First-principles data

With TASK on r2SCAN geometries, we obtain for cubic SrTiO$_{3}$ (Pm-3m) with Sb at 3.7% of the Ti positions and a dopant density of 6.2 × 10²⁰ /cm³ (periodic neutral impurities, r2SCAN lattice of the undoped host, spin-orbit coupling neglected) (remark: not checked against measurements; forms that distort the whole host were lower) a band velocity relative to the undoped band's (corrected for the array's band folding, at the Fermi surface) of 0.99, a spectral weight kept by the unfolded band (at the Fermi surface) of 87 %, a share of the band on Sb (at the Fermi surface) of 0.0 % and a share of the band on the replaced atom before doping (at the Fermi surface) of 3.6 %.
Calculations on Zn2SnO4 (P4122) with In on 3.12% of the Zn sites (7.7×10²⁰ cm⁻³) (periodic array of neutral dopants, site beside 6 O, at the undoped r2SCAN lattice, site symmetry 2, no spin-orbit coupling) with r2SCAN meta-GGA (remark: not checked against measurements; another form is close in energy, and other methods may prefer it) yield a band velocity relative to the undoped band's (corrected for the array's band folding, at the Fermi surface) of 1, a spectral weight kept by the unfolded band (at the Fermi surface) of 99 %, a share of the band on In (at the Fermi surface) of 2.1 % and a share of the band on the replaced atom before doping (at the Fermi surface) of 0.6 %.
With r2SCAN meta-GGA, we obtain for S-doped BP (F-43m, 3.12% of P sites substituted, 1.3×10²¹ cm⁻³) (periodic neutral impurities, r2SCAN lattice of the undoped host, spin-orbit coupling neglected) (remark: not checked against measurements) a band velocity relative to the undoped band's (corrected for the array's band folding, at the Fermi surface) of 0.95, a spectral weight kept by the unfolded band (at the Fermi surface) of 90 %, a share of the band on S (at the Fermi surface) of 5.2 % and a share of the band on the replaced atom before doping (at the Fermi surface) of 1.9 %.
With LAK on r2SCAN geometries, we obtain for Si$_{3}$Ge (P-4m2) doped to a level of 1.9×10²⁰/cm³ by replacing 0.521% of its Si with P (ordered-alloy host, neutral dopant superlattice, 4 Si nearest neighbors, lattice fixed at the undoped r2SCAN value, -42m site, without SOC) (remark: not checked against measurements; another form is close in energy, and other methods may prefer it) a band velocity relative to the undoped band's (corrected for the array's band folding, at the Fermi surface) of 1, a spectral weight kept by the unfolded band (at the Fermi surface) of 98 %, a share of the band on P (at the Fermi surface) of 0.9 % and a share of the band on the replaced atom before doping (at the Fermi surface) of 0.3 %.
Calculations on ZnO (P63mc) at a doping level of 2.6×10²¹ cm⁻³ (6.25% substitution of Zn by Mn) (periodic neutral impurities, r2SCAN lattice of the undoped host, spin-orbit coupling neglected) with r2SCAN meta-GGA (remark: not checked against measurements) yield a band velocity relative to the undoped band's (corrected for the array's band folding, conduction band, at the level that one electron per dopant would reach) of 1, a spectral weight kept by the unfolded band (conduction band, at the level that one electron per dopant would reach) of 98 %, a share of the band on Mn (conduction band, at the level that one electron per dopant would reach) of 2.0 % and a share of the band on the replaced atom before doping (conduction band, at the level that one electron per dopant would reach) of 2.6 %.
Calculations on MgZnO$_{2}$, Pmc2₁ phase, with 12.5% of Mg replaced by Si (2.6 × 10^21 cm^-3) (ordered alloy, periodically repeated neutral dopants, lattice constants fixed at the undoped r2SCAN values, no SOC) with LAK on r2SCAN geometries (remark: not checked against measurements) yield a band velocity relative to the undoped band's (corrected for the array's band folding, at the Fermi surface) of 0.86, a spectral weight kept by the unfolded band (at the Fermi surface) of 86 %, a share of the band on Si (at the Fermi surface) of 1.4 % and a share of the band on the replaced atom before doping (at the Fermi surface) of 0.9 %.
Calculations on InP:Ca (F-43m, N_Ca = 3.1×10²⁰ cm⁻³, 1.56% of In sites) (neutral dopant repeated periodically, cell clamped at the dopant-free r2SCAN+rVV10 lattice, SO coupling ignored) with LAK on r2SCAN geometries (remark: not checked against measurements) yield a band velocity relative to the undoped band's (corrected for the array's band folding, at the Fermi surface) of 0.84, a spectral weight kept by the unfolded band (at the Fermi surface) of 87 %, a share of the band on Ca (at the Fermi surface) of 1.7 % and a share of the band on the replaced atom before doping (at the Fermi surface) of 0.4 %.
With r2SCAN meta-GGA, we obtain for the Ia-3 phase of In$_{2}$O$_{3}$ with niobium incorporated at 1.56% of its indium sites (4.8×10²⁰ dopants per cm³) (r2SCAN cell dimensions of the dopant-free crystal, periodic neutral dopants on 6-coordinate sites with O ligands, local point group 2, spin-orbit effects excluded) (remark: not checked against measurements) a band velocity relative to the undoped band's (corrected for the array's band folding, at the Fermi surface) of 0.98, a spectral weight kept by the unfolded band (at the Fermi surface) of 98 %, a share of the band on Nb (at the Fermi surface) of 0.5 % and a share of the band on the replaced atom before doping (at the Fermi surface) of 0.8 %.